DFT results

compound	symmetry	case	method	remark	result
triclinic TiMo$_{3}$Se$_{3}$Te$_{5}$	P1, No. 1	S substitutional on Se (next to 1 Mo and 2 Ti), 1 in 6	vdW-DF-cx	-	density of states within about 0.4 eV of the Fermi level 0.469 states/eV per atom
trigonal Ca$_{2}$In$_{2}$S$_{5}$	P$\bar{3}$m1, No. 164	-	rVV10	-	volume 26 Å³ per atom
tetragonal TiNb$_{2}$Ga$_{2}$	P4/mbm, No. 127	(100) surface plane, 13.6 Å film	HSE06	-	work function 3.9 eV
monoclinic Ga$_{8}$Al$_{3}$	C2/m, No. 12	neutral Ga monovacancy (site 2 of 4), 44-atom cell	HSE06	-	density of states within about 0.4 eV of the Fermi level 0.336 states/eV per atom
Zr2TiN	P63/mmc	(11-20) surface, 7.9 Å film	HSE06	-	calculated band gap 0.0 eV
orthorhombic CaMg$_{5}$Pt$_{6}$	Cmmm, No. 65	-	PBEsol	-	density of states within about 0.4 eV of the Fermi level 0.242 states/eV per atom
trigonal MgHgCdTe$_{3}$	P3m1, No. 156	Al substitutional on Hg (site 2 of 2), 1 in 6	PBEsol	doubtful	net spin moment of the cell 0.368 μB; largest spin moment on one atom 0.038 μB
orthorhombic KNa$_{2}$P	Pmmn, No. 59	(010) surface plane, 6.4 Å film	PBEsol+D3(BJ)-ATM	-	calculated band gap 0.5 eV